r2SCAN+rVV10 on rescaled PBEsol geometries run on WSi2, step running along the [001] direction on the (110) facet, C11b structure, unreconstructed, one layer high (remark: not checked against measurements; fitted to a few narrow terraces) finished: step-step repulsion coefficient A (in an energy per length of A/w² for terraces of width w) = 848 meV Å